Simulation summary

We ran DFT-PBEsol on In2PSb in R3m (remark: doubtful: it includes the strain energy of another functional's geometry) and found that its enthalpy of formation is -0.09 eV per atom. We ran DFT-PBEsol on ordered Hf0.5Zr0.5SiO4 in I-4m2 and found that its enthalpy of formation is -3.28 eV per atom. In experiments on N1 W1 (δ, WC-type, P-6m2), the formation enthalpy is -0.127 eV/atom (298 K). We ran MACE-MPA-0 (machine-learned potential) on N1 W1 in P6_3/mmc and found that its enthalpy of formation is -0.22 eV per atom. When Sn4 Ti1 W1 in Fdd2 is calculated with PET-MAD-S 1.6 (machine-learned potential), the enthalpy of formation is 0.04 eV per atom. We ran PET-MAD-S 1.6 (machine-learned potential) on Ge1 Si1 Ta1 Zr1 in Pm and found that its enthalpy of formation is -0.59 eV per atom. When As2 Mg1 O7 Zn1 in C2 (C2 site ordering, fraction of unlike pairs = 33%) is calculated with DFT-PBEsol, the enthalpy of formation is -1.65 eV per atom. When Ba1 Bi2 Co2 O8 in R-3 is calculated with PBE+U, the enthalpy of formation is -1.52 eV per atom. When Ca1 O2 Pb1 in Pmma is calculated with revPBE, the enthalpy of formation is -1.87 eV per atom. When Hf1 O6 Sn1 Sr2 in I4/m is calculated with DFT-PBE (remark: doubtful: it includes the strain energy of another functional's geometry), the enthalpy of formation is -2.76 eV per atom. When ordered Ta0.5Nb0.5C in Cm is calculated with DFT-PBE, the enthalpy of formation is -0.22 eV per atom. We ran MACE-MPA-0 (machine-learned potential) on Fe2SeTe in P-6m2 and found that its enthalpy of formation is 0.02 eV per atom. When Bi1 Mn2 Sb1 in P-6m2 is calculated with PET-OMat-S (machine-learned potential), the enthalpy of formation is 0.09 eV per atom. We ran DFT-PBE on La4 O12 Zr3 in R-3 and found that its enthalpy of formation is -3.42 eV per atom. We ran DFT-PBE on Sr2PdTeO6 in I4/m (remark: doubtful: it includes the strain energy of another functional's geometry) and found that its enthalpy of formation is -1.64 eV per atom. Experimentally, Cr2O3(H2O) (phase not stated) has a formation enthalpy of -358 kcal/mol (298 K). When Cr1 H1 O2 in Pnma is calculated with r2SCAN+rVV10 (remark: doubtful: it includes the strain energy of another functional's geometry), the enthalpy of formation is -1.98 eV per atom. When Cd2 F6 Hg1 in C2/c is calculated with DFT-PBE (remark: doubtful: it includes the strain energy of another functional's geometry), the enthalpy of formation is -1.90 eV per atom. We ran DFT-PBEsol on Au2 In1 Ni1 Sn2 in Immm and found that its enthalpy of formation is -0.12 eV per atom. We ran SevenNet-l3i5 (machine-learned potential) on antiperovskite Sc3AlC and found that its enthalpy of formation is -0.64 eV per atom. When Ir2PtNiSi4 in Pm is calculated with rSCAN (remark: doubtful: it includes the strain energy of another functional's geometry), the enthalpy of formation is -0.67 eV per atom. When S1 Te1 W1 in P-6m2 is calculated with r2SCAN+D3(BJ), the enthalpy of formation is -0.45 eV per atom. We ran rev-vdW-DF2 on Ga1 In1 N3 Sc1 in P-3m1 (remark: doubtful: it includes the strain energy of another functional's geometry) and found that its enthalpy of formation is -0.64 eV per atom. When HfWCN in Pmn21 is calculated with DFT-r2SCAN (remark: doubtful: it includes the strain energy of another functional's geometry), the enthalpy of formation is -0.63 eV per atom. When Mo1 Nb1 O4 in C2/m is calculated with DFT-PBEsol, the enthalpy of formation is -2.26 eV per atom. When ordered Sn0.25Si0.25Ge0.5 in P-4m2 is calculated with DFT-PBE, the enthalpy of formation is 0.08 eV per atom.